C<sub>4</sub>H<sub>7</sub>N<sub>2</sub>O<sub>3</sub>PZn in P2<sub>1</sub>2<sub>1</sub>2<sub>1</sub> by r2SCAN+rVV10 → enthalpy of formation -0.6 eV/atom